Q: What does r2SCAN+rVV10 give for the SrVO3(001)/PbTiO3(001)/SrRuO3(001) stack, listed top to bottom, with both electrodes SrO-terminated and tetragonal P4mm PbTiO3, short-circuited (17 cation planes thick, ending in TiO2, cubic perovskite SrRuO3 and cubic perovskite SrVO3 strained to fit the film, abrupt single-domain model, polarized away from the top interface, planes counted from the interface that the polarization points away from) (remark: not checked against measurements)?
A: The g(E_F) for cation layer 1 is 0.00091 per eV per cation, the g(E_F) for cation layer 2 is 5.2e-05 per eV per cation, the g(E_F) for cation layer 3 is 2.3e-05 per eV per cation, the g(E_F) for cation layer 4 is 2.4e-06 per eV per cation, the g(E_F) for cation layer 5 is 1e-06 per eV per cation and the g(E_F) for cation layer 6 is 4.6e-07 per eV per cation.

Task: estimate the r2SCAN+rVV10 result for the Pt(111)/wz-AlN(0001)/Pt(111) heterostructure under short-circuit conditions (8 cation planes thick, fcc Pt strained to fit the film, abrupt single-domain model, with 1/3 H added for each outermost cation at its top interface, polarized away from the top interface, planes counted from the interface that the polarization points away from) (remark: not checked against measurements; an electrode reconstructed).
Answer: g(E_F) for cation layer 1 0.0044 per eV per cation, g(E_F) for cation layer 2 0.00074 per eV per cation, g(E_F) for cation layer 3 7.7e-05 per eV per cation, g(E_F) for cation layer 4 2.4e-05 per eV per cation, g(E_F) for cation layer 5 9.6e-05 per eV per cation and g(E_F) for cation layer 6 0.00054 per eV per cation

Q: What does r2SCAN+rVV10 give for a shorted capacitor of wurtzite Al0.86B0.14N (0001) between MoSi2(110) electrodes (8 cation planes thick, ordered alloy with zigzag chains of the rarer cation, tetragonal MoSi2 strained to fit the film, abrupt single-domain model, planes counted from the interface that the polarization points away from) (remark: not checked against measurements; an electrode reconstructed)?
A: The g(E_F) for cation layer 1 is 0.0021 per eV per cation, the g(E_F) for cation layer 2 is 0.00023 per eV per cation, the g(E_F) for cation layer 3 is 2.8e-05 per eV per cation, the g(E_F) for cation layer 4 is 7.7e-06 per eV per cation, the g(E_F) for cation layer 5 is 3e-05 per eV per cation and the g(E_F) for cation layer 6 is 0.00040 per eV per cation.

Q: What does r2SCAN+rVV10 give for the Pt(111)/wz-Al0.86B0.14N(0001)/Pt(111) heterostructure under short-circuit conditions (8-cation-plane alloy film, zigzag-chain minority-cation order, Pt (fcc) strained to match, abrupt contacts, single-domain state, planes indexed from the contact P points away from) (remark: not checked against measurements; an electrode reconstructed)?
A: The g(E_F) for cation layer 1 is 0.0052 per eV per cation, the g(E_F) for cation layer 2 is 0.0012 per eV per cation, the g(E_F) for cation layer 3 is 0.00014 per eV per cation, the g(E_F) for cation layer 4 is 2.2e-05 per eV per cation, the g(E_F) for cation layer 5 is 5.3e-05 per eV per cation and the g(E_F) for cation layer 6 is 0.00033 per eV per cation.

Task: estimate the r2SCAN+rVV10 result for (001)-oriented tetragonal P4mm BaTiO3 sandwiched between SrO-terminated SrRuO3(001) (bottom) and Ir(001) (top), with the electrodes shorted (17 cation planes thick, ending in TiO2, cubic perovskite SrRuO3 and fcc Ir strained to fit the film, abrupt single-domain model, polarized away from the top interface, reached by spontaneous reversal from the opposite polarity, planes counted from the interface that the polarization points away from) (remark: not checked against measurements).
Answer: g(E_F) for cation layer 1 0.16 per eV per cation, g(E_F) for cation layer 2 0.0053 per eV per cation, g(E_F) for cation layer 3 0.0089 per eV per cation, g(E_F) for cation layer 4 0.00016 per eV per cation, g(E_F) for cation layer 5 0.00057 per eV per cation and g(E_F) for cation layer 6 7.4e-06 per eV per cation

Q: What does r2SCAN+rVV10 give for the Rh(111)/wz-Al0.86Sc0.14N(0001)/Rh(111) heterostructure under short-circuit conditions (8-cation-plane alloy film, zigzag-chain minority-cation order, Rh (fcc) strained to match, abrupt contacts, single-domain state, planes indexed from the contact P points away from) (remark: not checked against measurements)?
A: The g(E_F) for cation layer 1 is 0.019 per eV per cation, the g(E_F) for cation layer 2 is 0.0020 per eV per cation, the g(E_F) for cation layer 3 is 0.00022 per eV per cation, the g(E_F) for cation layer 4 is 5.1e-05 per eV per cation, the g(E_F) for cation layer 5 is 0.00015 per eV per cation and the g(E_F) for cation layer 6 is 0.00089 per eV per cation.

Task: estimate the r2SCAN+rVV10 result for a wurtzite-type Al0.67Sc0.33N(0001) capacitor with Ti-terminated TiN(111) electrodes at zero bias (8 cation planes thick, ordered alloy with zigzag chains of the rarer cation, rock-salt TiN strained to fit the film, single domain, with Al in place of the metal of the electrode's first plane at its top interface, polarized toward the top interface, planes counted from the interface that the polarization points away from) (remark: not checked against measurements; the electrode is strained by up to 5.6%).
Answer: g(E_F) for cation layer 1 0.091 per eV per cation, g(E_F) for cation layer 2 0.012 per eV per cation, g(E_F) for cation layer 3 0.0016 per eV per cation, g(E_F) for cation layer 4 0.00017 per eV per cation, g(E_F) for cation layer 5 0.00011 per eV per cation and g(E_F) for cation layer 6 0.00035 per eV per cation

Task: estimate the r2SCAN+rVV10 result for an orthorhombic (Pca2_1) Hf0.5Zr0.5O2(001) ferroelectric capacitor with Ti-terminated TiN(111) electrodes at zero bias (8 cation planes thick, ordered alloy, rock-salt TiN strained to fit the film, abrupt single-domain model, polarization counted from cubic fluorite, with Nb in place of the metal of the electrode's first plane at its top interface, polarized away from the top interface, planes counted from the interface that the polarization points away from) (remark: not checked against measurements; the film became distorted at an interface).
Answer: g(E_F) for cation layer 1 0.15 per eV per cation, g(E_F) for cation layer 2 0.012 per eV per cation, g(E_F) for cation layer 3 0.00086 per eV per cation, g(E_F) for cation layer 4 0.00026 per eV per cation, g(E_F) for cation layer 5 0.0012 per eV per cation and g(E_F) for cation layer 6 0.016 per eV per cation

Task: estimate the r2SCAN+rVV10 result for the RuAl(110)/w-ZnO(0001)/RuAl(110) heterostructure under short-circuit boundary conditions (8 cation layers in the film, RuAl (CsCl prototype) strained to the film's in-plane lattice, sharp-interface monodomain model, layers indexed from tail to head of P) (remark: not checked against measurements; the electrode is strained by up to 6.2%; an electrode reconstructed).
Answer: g(E_F) for cation layer 1 0.030 per eV per cation, g(E_F) for cation layer 2 0.0038 per eV per cation, g(E_F) for cation layer 3 0.0019 per eV per cation, g(E_F) for cation layer 4 0.0013 per eV per cation, g(E_F) for cation layer 5 0.00085 per eV per cation and g(E_F) for cation layer 6 0.0017 per eV per cation

Task: estimate the r2SCAN+rVV10 result for a shorted capacitor of wurtzite Al0.67Sc0.33N (0001) on Pt(111) and under Zr-ended ZrN(111) (8 cation planes thick, ordered alloy with zigzag chains of the rarer cation, fcc Pt and rock-salt ZrN strained to fit the film, abrupt single-domain model, polarized toward the top interface, planes counted from the interface that the polarization points away from) (remark: not checked against measurements).
Answer: g(E_F) for cation layer 1 0.022 per eV per cation, g(E_F) for cation layer 2 0.0049 per eV per cation, g(E_F) for cation layer 3 0.00048 per eV per cation, g(E_F) for cation layer 4 0.00013 per eV per cation, g(E_F) for cation layer 5 6.5e-05 per eV per cation and g(E_F) for cation layer 6 0.00035 per eV per cation

Task: estimate the r2SCAN+rVV10 result for a metal-ferroelectric-metal stack of (111)-oriented Pca2_1 Hf0.5Zr0.5O2 and Rh(111) electrodes at zero bias (6 cation planes thick, ordered alloy, fcc Rh strained to fit the film, abrupt single-domain model, polarization counted from cubic fluorite, with 1 O added for each outermost cation at its top interface, polarized toward the top interface, planes counted from the interface that the polarization points away from) (remark: not checked against measurements).
Answer: g(E_F) for cation layer 1 0.049 per eV per cation, g(E_F) for cation layer 2 0.0027 per eV per cation, g(E_F) for cation layer 3 0.00012 per eV per cation, g(E_F) for cation layer 4 6.3e-05 per eV per cation, g(E_F) for cation layer 5 0.00094 per eV per cation and g(E_F) for cation layer 6 0.017 per eV per cation

Q: What does r2SCAN+rVV10 give for a ferroelectric Pca2_1 Hf0.5Zr0.5O2(001) film sandwiched between Zr(0001) electrodes under short-circuit conditions (8 cation planes thick, ordered alloy, hcp Zr strained to fit the film, abrupt single-domain model, polarization counted from cubic fluorite, polarized from bottom to top, with one O moved from the film's outermost layer into the electrode at the top interface, one per 79 Å², neutral cell, planes counted from the interface that the polarization points away from) (remark: not checked against measurements; the electrode is strained by up to 6.6%; an electrode reconstructed)?
A: The g(E_F) for cation layer 1 is 0.21 per eV per cation, the g(E_F) for cation layer 2 is 0.0094 per eV per cation, the g(E_F) for cation layer 3 is 0.00080 per eV per cation, the g(E_F) for cation layer 4 is 0.00013 per eV per cation, the g(E_F) for cation layer 5 is 0.00027 per eV per cation and the g(E_F) for cation layer 6 is 0.0033 per eV per cation.